With r2SCAN+rVV10, we obtain for LiNbO3-type ZnSnO3 an energy separation to the next conduction band at the CBM of 4.48 eV, a closest approach in energy of the top valence band to the next lower band around the VBM of 0.00 eV, a minimum eigenvalue of the hole effective-mass tensor of 2.76 mₑ, a hole effective mass in the heaviest direction of 6.23 mₑ, an absolute VBM offset between spin channels of 0.00 eV and an energy separation between the highest and second-highest valence bands at the VBM k-point of 0.00 eV. Calculations on NaLi2AsO4 in Pmn21 with r2SCAN+rVV10 yield an energy separation to the next conduction band at the CBM of 2.16 eV, a closest approach in energy of the top valence band to the next lower band around the VBM of 0.00 eV, a minimum eigenvalue of the hole effective-mass tensor of 3.73 mₑ, a hole effective mass in the heaviest direction of 9.45 mₑ, an absolute VBM offset between spin channels of 0.00 eV and an energy separation between the highest and second-highest valence bands at the VBM k-point of 0.16 eV. With r2SCAN+rVV10, we obtain for LiNbF6 in R-3 an energy separation to the next conduction band at the CBM of 0.07 eV, a closest approach in energy of the top valence band to the next lower band around the VBM of 0.00 eV, a minimum eigenvalue of the hole effective-mass tensor of 13.96 mₑ, a hole effective mass in the heaviest direction of 16.97 mₑ, an absolute VBM offset between spin channels of 0.00 eV and an energy separation between the highest and second-highest valence bands at the VBM k-point of 0.05 eV. Calculations on SrCu2GeS4 in P3221 with DFT-r2SCAN yield an energy separation to the next conduction band at the CBM of 0.61 eV, a closest approach in energy of the top valence band to the next lower band around the VBM of 0.00 eV, a minimum eigenvalue of the hole effective-mass tensor of 0.81 mₑ, a hole effective mass in the heaviest direction of 4.06 mₑ, an absolute VBM offset between spin channels of 0.00 eV and an energy separation between the highest and second-highest valence bands at the VBM k-point of 0.04 eV. With r2SCAN+rVV10, we obtain for ilmenite-type MgSnO3 in R-3 an energy separation to the next conduction band at the CBM of 3.30 eV, a closest approach in energy of the top valence band to the next lower band around the VBM of 0.01 eV, a minimum eigenvalue of the hole effective-mass tensor of 2.46 mₑ, a hole effective mass in the heaviest direction of 3.18 mₑ, an absolute VBM offset between spin channels of 0.00 eV and an energy separation between the highest and second-highest valence bands at the VBM k-point of 0.17 eV. With DFT-r2SCAN, we obtain for RbAu(SeO4)2 in C2/m an energy separation to the next conduction band at the CBM of 3.15 eV, a closest approach in energy of the top valence band to the next lower band around the VBM of 0.38 eV, a minimum eigenvalue of the hole effective-mass tensor of 1.97 mₑ, an absolute VBM offset between spin channels of 0.00 eV and an energy separation between the highest and second-highest valence bands at the VBM k-point of 0.62 eV. Calculations on orthorhombic Ba2CdSe3 in Pnma, No. 62 with r2SCAN+rVV10 yield an energy separation to the next conduction band at the CBM of 0.15 eV, a closest approach in energy of the top valence band to the next lower band around the VBM of 0.00 eV, a minimum eigenvalue of the hole effective-mass tensor of 0.75 mₑ, a hole effective mass in the heaviest direction of 3.04 mₑ, an absolute VBM offset between spin channels of 0.00 eV and an energy separation between the highest and second-highest valence bands at the VBM k-point of 0.06 eV. With r2SCAN+rVV10, we obtain for orthorhombic HgBe2S3 in Fdd2, No. 43 an energy separation to the next conduction band at the CBM of 0.42 eV, a closest approach in energy of the top valence band to the next lower band around the VBM of 0.00 eV, a minimum eigenvalue of the hole effective-mass tensor of 0.49 mₑ, a hole effective mass in the heaviest direction of 7.35 mₑ, an absolute VBM offset between spin channels of 0.00 eV and an energy separation between the highest and second-highest valence bands at the VBM k-point of 0.02 eV. Calculations on Ba3(AsO4)2 in R-3m with DFT-r2SCAN yield an energy separation to the next conduction band at the CBM of 0.78 eV, a closest approach in energy of the top valence band to the next lower band around the VBM of 0.00 eV, a minimum eigenvalue of the hole effective-mass tensor of 2.10 mₑ, a hole effective mass in the heaviest direction of 6.74 mₑ, an absolute VBM offset between spin channels of 0.00 eV and an energy separation between the highest and second-highest valence bands at the VBM k-point of 0.00 eV. With DFT-r2SCAN, we obtain for cubic Au7PS6 in P213, No. 198 an energy separation to the next conduction band at the CBM of 0.20 eV, a closest approach in energy of the top valence band to the next lower band around the VBM of 0.00 eV, a minimum eigenvalue of the hole effective-mass tensor of 6.55 mₑ, a hole effective mass in the heaviest direction of 6.55 mₑ, an absolute VBM offset between spin channels of 0.00 eV and an energy separation between the highest and second-highest valence bands at the VBM k-point of 0.03 eV. With DFT-r2SCAN, we obtain for ilmenite-type ZnGeO3 in R-3 an energy separation to the next conduction band at the CBM of 3.75 eV, a closest approach in energy of the top valence band to the next lower band around the VBM of 0.00 eV, a minimum eigenvalue of the hole effective-mass tensor of 1.85 mₑ, a hole effective mass in the heaviest direction of 4.46 mₑ, an absolute VBM offset between spin channels of 0.00 eV and an energy separation between the highest and second-highest valence bands at the VBM k-point of 0.33 eV. Calculations on tetragonal NaZnAs in P4/nmm, No. 129 with r2SCAN+rVV10 yield an energy separation to the next conduction band at the CBM of 0.13 eV, a closest approach in energy of the top valence band to the next lower band around the VBM of 0.00 eV, a minimum eigenvalue of the hole effective-mass tensor of 0.26 mₑ, a hole effective mass in the heaviest direction of 1.88 mₑ, an absolute VBM offset between spin channels of 0.00 eV and an energy separation between the highest and second-highest valence bands at the VBM k-point of 0.00 eV. With DFT-r2SCAN, we obtain for monoclinic Sr2GeS4 in P21/m, No. 11 an energy separation to the next conduction band at the CBM of 0.26 eV, a closest approach in energy of the top valence band to the next lower band around the VBM of 0.23 eV, a minimum eigenvalue of the hole effective-mass tensor of 0.37 mₑ, a hole effective mass in the heaviest direction of 6.75 mₑ, an absolute VBM offset between spin channels of 0.00 eV and an energy separation between the highest and second-highest valence bands at the VBM k-point of 0.37 eV. Calculations on monoclinic Ga2Si2O7 in C2/c, No. 15 with r2SCAN+rVV10 yield an energy separation to the next conduction band at the CBM of 2.20 eV, a closest approach in energy of the top valence band to the next lower band around the VBM of 0.00 eV, a minimum eigenvalue of the hole effective-mass tensor of 3.86 mₑ, a hole effective mass in the heaviest direction of 11.78 mₑ, an absolute VBM offset between spin channels of 0.00 eV and an energy separation between the highest and second-highest valence bands at the VBM k-point of 0.18 eV. Calculations on orthorhombic CuAlTeS in I212121, No. 24 with r2SCAN+rVV10 yield an energy separation to the next conduction band at the CBM of 1.52 eV, a closest approach in energy of the top valence band to the next lower band around the VBM of 0.07 eV, a minimum eigenvalue of the hole effective-mass tensor of 0.58 mₑ, a hole effective mass in the heaviest direction of 1.71 mₑ, an absolute VBM offset between spin channels of 0.00 eV and an energy separation between the highest and second-highest valence bands at the VBM k-point of 0.16 eV. With DFT-r2SCAN, we obtain for tetragonal Al2SnSe in I-42d, No. 122 an energy separation to the next conduction band at the CBM of 0.20 eV, a closest approach in energy of the top valence band to the next lower band around the VBM of 0.00 eV, a minimum eigenvalue of the hole effective-mass tensor of 1.05 mₑ, a hole effective mass in the heaviest direction of 1.14 mₑ, an absolute VBM offset between spin channels of 0.00 eV and an energy separation between the highest and second-highest valence bands at the VBM k-point of 0.23 eV. With r2SCAN+rVV10, we obtain for ZnGa2O4 spinel an energy separation to the next conduction band at the CBM of 3.58 eV, a closest approach in energy of the top valence band to the next lower band around the VBM of 0.00 eV, a minimum eigenvalue of the hole effective-mass tensor of 2.05 mₑ, a hole effective mass in the heaviest direction of 2.05 mₑ, an absolute VBM offset between spin channels of 0.00 eV and an energy separation between the highest and second-highest valence bands at the VBM k-point of 0.37 eV. Calculations on trigonal PbCu2SiS4 in P3221, No. 154 with DFT-r2SCAN yield an energy separation to the next conduction band at the CBM of 0.53 eV, a closest approach in energy of the top valence band to the next lower band around the VBM of 0.00 eV, a minimum eigenvalue of the hole effective-mass tensor of 0.96 mₑ, a hole effective mass in the heaviest direction of 3.09 mₑ, an absolute VBM offset between spin channels of 0.00 eV and an energy separation between the highest and second-highest valence bands at the VBM k-point of 0.24 eV. With DFT-r2SCAN, we obtain for Zr3WN6 in Cmc21 an energy separation to the next conduction band at the CBM of 0.84 eV, a closest approach in energy of the top valence band to the next lower band around the VBM of 0.05 eV, a minimum eigenvalue of the hole effective-mass tensor of 0.88 mₑ, a hole effective mass in the heaviest direction of 8.86 mₑ, an absolute VBM offset between spin channels of 0.00 eV and an energy separation between the highest and second-highest valence bands at the VBM k-point of 0.16 eV. With r2SCAN+rVV10, we obtain for orthorhombic BaZn2O3 in Immm, No. 71 an energy separation to the next conduction band at the CBM of 2.14 eV, a closest approach in energy of the top valence band to the next lower band around the VBM of 0.27 eV, a minimum eigenvalue of the hole effective-mass tensor of 0.46 mₑ, a hole effective mass in the heaviest direction of 6.65 mₑ, an absolute VBM offset between spin channels of 0.00 eV and an energy separation between the highest and second-highest valence bands at the VBM k-point of 0.49 eV. Calculations on Mg3TeO6 in R-3 with r2SCAN+rVV10 yield an energy separation to the next conduction band at the CBM of 1.66 eV, a closest approach in energy of the top valence band to the next lower band around the VBM of 0.12 eV, a minimum eigenvalue of the hole effective-mass tensor of 6.35 mₑ, a hole effective mass in the heaviest direction of 6.52 mₑ, an absolute VBM offset between spin channels of 0.00 eV and an energy separation between the highest and second-highest valence bands at the VBM k-point of 0.18 eV. Calculations on cubic In4SnS4 in Pa-3, No. 205 with DFT-r2SCAN yield an energy separation to the next conduction band at the CBM of 0.93 eV, a closest approach in energy of the top valence band to the next lower band around the VBM of 0.00 eV, a minimum eigenvalue of the hole effective-mass tensor of 1.58 mₑ, a hole effective mass in the heaviest direction of 1.58 mₑ, an absolute VBM offset between spin channels of 0.00 eV and an energy separation between the highest and second-highest valence bands at the VBM k-point of 0.00 eV. Calculations on rhombohedral CuTaO3 in R-3c, No. 167 with DFT-r2SCAN yield an energy separation to the next conduction band at the CBM of 1.01 eV, a closest approach in energy of the top valence band to the next lower band around the VBM of 0.00 eV, a minimum eigenvalue of the hole effective-mass tensor of 2.94 mₑ, a hole effective mass in the heaviest direction of 5.75 mₑ, an absolute VBM offset between spin channels of 0.00 eV and an energy separation between the highest and second-highest valence bands at the VBM k-point of 0.18 eV. With DFT-r2SCAN, we obtain for Bi2Te2O5(TeO3)2 in P21/c an energy separation to the next conduction band at the CBM of 0.00 eV, a closest approach in energy of the top valence band to the next lower band around the VBM of 0.00 eV, a minimum eigenvalue of the hole effective-mass tensor of 4.87 mₑ, a hole effective mass in the heaviest direction of 9.26 mₑ, an absolute VBM offset between spin channels of 0.00 eV and an energy separation between the highest and second-highest valence bands at the VBM k-point of 0.08 eV. With DFT-r2SCAN, we obtain for monoclinic KBiP2S6 in P21, No. 4 an energy separation to the next conduction band at the CBM of 0.40 eV, a closest approach in energy of the top valence band to the next lower band around the VBM of 0.06 eV, a minimum eigenvalue of the hole effective-mass tensor of 1.20 mₑ, a hole effective mass in the heaviest direction of 5.20 mₑ, an absolute VBM offset between spin channels of 0.00 eV and an energy separation between the highest and second-highest valence bands at the VBM k-point of 0.21 eV. With r2SCAN+rVV10, we obtain for orthorhombic Zn2BeO3 in Cmc21, No. 36 an energy separation to the next conduction band at the CBM of 4.17 eV, a closest approach in energy of the top valence band to the next lower band around the VBM of 0.00 eV, a minimum eigenvalue of the hole effective-mass tensor of 1.15 mₑ, a hole effective mass in the heaviest direction of 3.50 mₑ, an absolute VBM offset between spin channels of 0.00 eV and an energy separation between the highest and second-highest valence bands at the VBM k-point of 0.04 eV. Calculations on trigonal K3Sc(PO4)2 in P-3m1, No. 164 with r2SCAN+rVV10 yield an energy separation to the next conduction band at the CBM of 0.21 eV, a closest approach in energy of the top valence band to the next lower band around the VBM of 0.00 eV, a minimum eigenvalue of the hole effective-mass tensor of 3.13 mₑ, a hole effective mass in the heaviest direction of 5.86 mₑ, an absolute VBM offset between spin channels of 0.00 eV and an energy separation between the highest and second-highest valence bands at the VBM k-point of 0.00 eV. With r2SCAN+rVV10, we obtain for K2NiF4-type K2ZnF4 an energy separation to the next conduction band at the CBM of 3.11 eV, a closest approach in energy of the top valence band to the next lower band around the VBM of 0.24 eV, a minimum eigenvalue of the hole effective-mass tensor of 0.86 mₑ, an absolute VBM offset between spin channels of 0.00 eV and an energy separation between the highest and second-highest valence bands at the VBM k-point of 0.32 eV. Calculations on CsGaS2-mC16 with r2SCAN+rVV10 yield an energy separation to the next conduction band at the CBM of 0.80 eV, a closest approach in energy of the top valence band to the next lower band around the VBM of 0.10 eV, a minimum eigenvalue of the hole effective-mass tensor of 1.70 mₑ, a hole effective mass in the heaviest direction of 23.66 mₑ, an absolute VBM offset between spin channels of 0.00 eV and an energy separation between the highest and second-highest valence bands at the VBM k-point of 0.23 eV. With DFT-r2SCAN, we obtain for TlIn3Se4 in I422 an energy separation to the next conduction band at the CBM of 1.88 eV, a closest approach in energy of the top valence band to the next lower band around the VBM of 1.16 eV, a minimum eigenvalue of the hole effective-mass tensor of 0.36 mₑ, a hole effective mass in the heaviest direction of 1.87 mₑ, an absolute VBM offset between spin channels of 0.00 eV and an energy separation between the highest and second-highest valence bands at the VBM k-point of 1.21 eV. With r2SCAN+rVV10, we obtain for tetragonal Sr8As5I in I-4, No. 82 an energy separation to the next conduction band at the CBM of 0.04 eV, a closest approach in energy of the top valence band to the next lower band around the VBM of 0.00 eV, a minimum eigenvalue of the hole effective-mass tensor of 0.80 mₑ, a hole effective mass in the heaviest direction of 0.95 mₑ, an absolute VBM offset between spin channels of 0.00 eV and an energy separation between the highest and second-highest valence bands at the VBM k-point of 0.00 eV. Calculations on CuHg2AlTe4 in Pmn21 with r2SCAN+rVV10 yield an energy separation to the next conduction band at the CBM of 0.46 eV, a closest approach in energy of the top valence band to the next lower band around the VBM of 0.00 eV, a minimum eigenvalue of the hole effective-mass tensor of 0.56 mₑ, a hole effective mass in the heaviest direction of 1.06 mₑ, an absolute VBM offset between spin channels of 0.00 eV and an energy separation between the highest and second-highest valence bands at the VBM k-point of 0.03 eV.